formula; space group; functional; E_form [eV/atom]
cubic Ti4Co7Ge6; Im-3m; r2SCAN; -0.43